When ordered Sn0.5Si0.5SSe (space group Pm) is calculated with PET-OMat-S+D3(BJ) (machine-learned potential), the volume per atom is 22.3 Å³/atom.